{"formula": "CsKPdH2", "sg": "I4mm", "xc": "r2SCAN", "mean electron effective mass [electron masses]": 0.44}
{"formula": "TaHSeS", "sg": "R3m", "xc": "r²SCAN+rVV10", "band centre from the valence band top (filled shells, S 3p) [eV]": -2.85}